LaWB4 in Pbam, No. 55 was studied in PBEsol, where its shear modulus equals 185 GPa and its Young's modulus equals 430 GPa.